DFT results

Compound	Space group	Case	Functional	Result
hexagonal Al2PtHf6	P-62m, #189	(0001) slab, terminated by Hf3Al2 over Hf3Pt and, on the other side, terminated by Hf3Pt over Hf3Al2	r2SCAN	average surface energy of the two slab faces 2.07 J m-2; azimuthally averaged mean surface stress (tensile > 0) 2.0 N/m
Ba2GdMoO6	C2/m	(010) surface, ending in O over 2 Ba and, on the other side, ending in GdMoO4 over O	r²SCAN+U	average surface energy of the two slab faces 0.96 J m-2; azimuthally averaged mean surface stress (tensile > 0) 0.5 N/m
tetragonal Al2PtIrLa	P4/nmm, #129	(0 0 1) slab, terminated by half a layer of La over Al and, on the other side, terminated by half a layer of La over Pt	r2SCAN	average surface energy of the two slab faces 1.57 J m-2; azimuthally averaged mean surface stress (tensile > 0) 1.3 N/m
beta-V2N	P-31m	(0001) surface, ending in N over 3 V and, on the other side, ending in 3 V over 2 N	r2SCAN	average surface energy of the two slab faces 3.46 J m-2; azimuthally averaged mean surface stress (tensile > 0) 0.5 N/m
tetragonal Pd4Ti2HfSb4	I-42m, #121	(1 1 0) slab, terminated by half a layer of Pd over Ti2Sb2 and, on the other side, terminated by half a layer of Pd over HfPd2Sb2	r2SCAN	average surface energy of the two slab faces 1.44 J m-2; azimuthally averaged mean surface stress (tensile > 0) 0.6 N/m
A15 V3Ge	-	(1 1 1) slab, terminated by Ge over 3 V and, on the other side, terminated by 3 V over Ge	r2SCAN	average surface energy of the two slab faces 2.50 J m-2; azimuthally averaged mean surface stress (tensile > 0) 1.9 N/m
trigonal Al2Ga2ScLa	P-3m1, #164	(10-11) slab, terminated by Sc over Ga and, on the other side, terminated by Ga over Al	r2SCAN	average surface energy of the two slab faces 1.23 J m-2; azimuthally averaged mean surface stress (tensile > 0) 0.8 N/m
hexagonal Pt2YB	P6222, #180	(10-10) slab, terminated by 2 Pt over YB and, on the other side, terminated by Pt over Y2B2	r2SCAN	average surface energy of the two slab faces 1.88 J m-2; azimuthally averaged mean surface stress (tensile > 0) 0.9 N/m
tetragonal Cr3Sr2As2O2	I4/mmm, #139	(1 1 6) slab, terminated by half a layer of Sr2O2 over Cr2.5As2 (out of Cr3As2) and Sr2O2 and, on the other side, terminated by 0.5 Cr (out of Cr3As2) over half a layer of Sr2O2 and Cr3As2	r2SCAN	average surface energy of the two slab faces 1.23 J m-2; azimuthally averaged mean surface stress (tensile > 0) 0.2 N/m
tetragonal Sn5InMg4	P4/mmm, #123	(0 0 1) slab, terminated by Sn over Mg, Sn, Mg, Sn, Mg, Sn and Mg and, on the other side, terminated by In over Sn	r2SCAN	average surface energy of the two slab faces 0.28 J m-2; azimuthally averaged mean surface stress (tensile > 0) 0.6 N/m
monoclinic Cu3PSe3S	Cm, #8	(0 0 1) slab, terminated by half a layer of Cu over 2 Se and, on the other side, terminated by half a layer of Cu over Se	r2SCAN	average surface energy of the two slab faces 0.42 J m-2; azimuthally averaged mean surface stress (tensile > 0) 0.0 N/m
hexagonal ZnNiGd	P-62m, #189	(10-10) slab, terminated by half a layer of Zn over ZnNiGd and, on the other side, terminated by half a layer of Zn over Ni	r2SCAN	average surface energy of the two slab faces 1.34 J m-2; azimuthally averaged mean surface stress (tensile > 0) 0.5 N/m
Ti5Mn3	P4/mmm	(001) surface, ending in Ti over Mn	r2SCAN	average surface energy of the two slab faces 1.52 J m-2; azimuthally averaged mean surface stress (tensile > 0) 3.0 N/m
orthorhombic AlScN2	Pmc21, #26	(1 0 0) slab, terminated by AlN over ScN and, on the other side, terminated by ScN over AlN	r2SCAN	average surface energy of the two slab faces 1.82 J m-2; unoccupied surface-state depth (Ec − Ess) 1.58 eV; azimuthally averaged mean surface stress (tensile > 0) 0.4 N/m
orthorhombic Ti3HfN	Pmn21, #31	(0 0 1) slab, terminated by HfTi3 over N and, on the other side, terminated by N over HfTi3	r2SCAN	average surface energy of the two slab faces 2.47 J m-2; azimuthally averaged mean surface stress (tensile > 0) 1.1 N/m
cubic AgCu4Dy	F-43m, #216	(1 0 0) slab, terminated by half a layer of Cu over Ag and, on the other side, terminated by half a layer of Cu over Dy	r2SCAN	average surface energy of the two slab faces 1.55 J m-2; azimuthally averaged mean surface stress (tensile > 0) 1.2 N/m
tetragonal IrLaAs	I41md, #109	(1 0 1) slab, terminated by La over Ir and, on the other side, terminated by La over As	r2SCAN	average surface energy of the two slab faces 1.19 J m-2; azimuthally averaged mean surface stress (tensile > 0) 1.0 N/m
orthorhombic SnCaO3	Cmcm, #63	(0 0 1) slab, terminated by O over Sn and, on the other side, terminated by CaO over O	r2SCAN	average surface energy of the two slab faces 1.42 J m-2; energy of occupied surface states above the valence band maximum 0.50 eV; unoccupied surface-state depth (Ec − Ess) 0.13 eV; azimuthally averaged mean surface stress (tensile > 0) -0.5 N/m
monoclinic Ge2SbS3	P21/m, #11	(0 0 1) slab, terminated by Ge over S and, on the other side, terminated by S over Sb	r²SCAN+rVV10	average surface energy of the two slab faces 0.24 J m-2; azimuthally averaged mean surface stress (tensile > 0) 0.1 N/m
Ti7MoN8	Fm-3m	(100) surface, ending in Ti4N4 over Ti3MoN4 and, on the other side, ending in Ti3MoN4 over Ti4N4	r2SCAN	average surface energy of the two slab faces 1.42 J m-2; azimuthally averaged mean surface stress (tensile > 0) 4.8 N/m
alpha-ZrSb2	-	(0 1 0) slab, terminated by half a layer of Sb over Sb and Zr and, on the other side, terminated by half a layer of Sb over Sb and Sb	r2SCAN	average surface energy of the two slab faces 0.94 J m-2; azimuthally averaged mean surface stress (tensile > 0) 1.3 N/m
cubic Mn	I-43m, #217	(2 1 1) slab, terminated by 5 Mn (out of 6 Mn) over 2 Mn and, on the other side, terminated by Mn (out of 6 Mn) over Mn	r2SCAN	average surface energy of the two slab faces 1.62 J m-2; azimuthally averaged mean surface stress (tensile > 0) 1.6 N/m
tetragonal Mn8N	I4/mmm, #139	(1 1 0) slab, terminated by Mn over 2 Mn and, on the other side, terminated by Mn4N over Mn	r2SCAN	average surface energy of the two slab faces 1.40 J m-2; azimuthally averaged mean surface stress (tensile > 0) 0.7 N/m
hexagonal Ti2P	P-62m, #189	(0001) slab, terminated by Ti3P2 over Ti3P and, on the other side, terminated by Ti3P over Ti3P2	r2SCAN	average surface energy of the two slab faces 2.16 J m-2; azimuthally averaged mean surface stress (tensile > 0) 1.9 N/m